Q: What does ωB97X-D3(BJ) give for the gas-phase formation of Nb(CH3)2Cl3 and Al(CH3)2Cl from Nb(CH3)Cl4 and Al(CH3)3 via ligand exchange?
A: The r(Nb–Cl) of the reacting bond in the first reactant is 2.26 Å, the BO_Mayer(Nb–Cl) of the reacting bond in reactant 1 is 1.13, the Hirshfeld stockholder charge of the first reactant's niobium atom is 0.75 e, the reacting Al-C bond distance in reactant 2 is 1.96 Å, the MBO(Al–C) for the reacting bond in the second reactant is 1.05 and the Hirshfeld atomic charge q(Al) in the second reactant is 0.59 e.